tetragonal La2AlO2 (space group I4/mmm), keeping the La2InO2 lattice
functional: LDA
remark: doubtful: it relaxed to a cell whose proportions differ from the given one's by over 8%
density of states N(E) averaged over approximately EF ± 0.2 eV: 0.999 states/eV per atom

AuAg4 (space group I4/m)
functional: HSE06
density of states N(E) averaged over approximately EF ± 0.2 eV: 0.213 states/eV per atom

hexagonal CdSiN2 (space group P-6m2), keeping the ZnSiN2 lattice
functional: rev-vdW-DF2
density of states N(E) averaged over approximately EF ± 0.2 eV: 0.344 states/eV per atom
average electron speed at the Fermi level: 5.505 10⁵ m/s

VTiTaGe3 (space group Imm2)
functional: rev-vdW-DF2
density of states N(E) averaged over approximately EF ± 0.2 eV: 0.833 states/eV per atom